{"formula": "TaMo5 (10-10) surface", "sg": "No. 164", "case": "t_film = 11.6 Å", "xc": "HSE06", "average DOS within approximately ±0.2 eV of the Fermi level [states/eV per atom]": 0.500}
{"formula": "Li5Y3", "sg": "No. 38", "xc": "PET-OMat-S (machine-learned potential)", "remark": "doubtful: the cell and its end members may not have kept one structure", "ΔE_mix vs. P63/mmc Li and P63/mmc Y [meV/atom]": 162.0}
{"formula": "Ca2IrRhZn4", "sg": "No. 38", "xc": "OFR2", "remark": "doubtful: it includes the strain energy of another functional's geometry", "ΔHf [eV per atom]": -0.37}
{"formula": "Sc2InN3", "sg": "No. 63", "xc": "r2SCAN", "a-axis length [Å]": 4.562, "b lattice parameter [Å]": 13.66, "lattice parameter c [Å]": 4.551}
{"formula": "Ca3Pt4Ga4", "sg": "I-42m", "case": "neutral Ca vacancy (site 2 of 2), 33-atom cell", "xc": "r2SCAN", "average DOS within approximately ±0.4 eV of the Fermi level [states/eV per atom]": 0.373}
{"formula": "Au5Sn", "sg": "R32", "xc": "HSE03", "average DOS within approximately ±0.4 eV of the Fermi level [states/eV per atom]": 0.227}
{"formula": "MgZnSe2", "sg": "Cmmm", "xc": "PBEsol", "directionally averaged hole effective mass (harmonic mean) [m₀]": 0.614, "arithmetic mean of the Voigt and Reuss shear moduli [GPa]": 14.03, "Young's modulus (Voigt–Reuss–Hill average) [GPa]": 38.53, "Voigt-Reuss-Hill Poisson ratio ν_VRH": 0.373, "longitudinal sound velocity vl (polycrystalline) [km/s]": 4.147, "shear sound speed (polycrystalline) [km/s]": 1.865}
{"formula": "Sn2Si3", "sg": "No. 8", "xc": "r2SCAN", "remark": "doubtful: the average over energy may be far from the value at the Fermi level itself, and can even change the other way", "average DOS within approximately ±0.4 eV of the Fermi level [states/eV per atom]": 0.060}
{"formula": "Ge3SeTe2", "sg": "P3m1", "xc": "HSE06", "theoretical minimum direct energy gap [eV]": 1.041}
{"formula": "LaAsP (010) surface", "sg": "No. 14", "case": "t_film = 13.4 Å", "xc": "HSE06", "remark": "doubtful", "vacuum work function [eV]": 3.42}
{"formula": "CaMg3 (10-11) surface", "sg": "No. 194", "case": "t_film = 3.9 Å", "xc": "r2SCAN", "surface energy σ [J/m2]": 0.71}
{"formula": "Ti12ZnGa3", "sg": "P4/mmm", "case": "Ge substituting for Ga (site 2 of 2), 1 in 6", "xc": "r2SCAN", "a-axis length [Å]": 4.006, "lattice parameter c [Å]": 15.98, "mean dopant–neighbour distance over the 12 closest atoms [Å]": 2.822, "ΔV_atom/V_atom [%]": -0.191}
{"formula": "Pd3In2As", "sg": "Cmc21", "case": "(010) surface, 10.2 Å film", "xc": "r2SCAN", "vacuum work function [eV]": 4.46}
{"formula": "Ti3Te (111) surface", "sg": "No. 221", "case": "t_film = 9.4 Å", "xc": "LDA", "vacuum work function [eV]": 3.67}
{"formula": "UAu2Al2 (110) surface", "sg": "No. 67", "case": "t_film = 4.3 Å", "xc": "LDA", "remark": "not the ground state", "average DOS within approximately ±0.2 eV of the Fermi level [states/eV per atom]": 2.482, "spin polarization near EF [%]": 65.52}
{"formula": "TlCuTiSe3", "sg": "No. 11", "xc": "r2SCAN", "average volume per atom [Å³ per atom]": 23.2}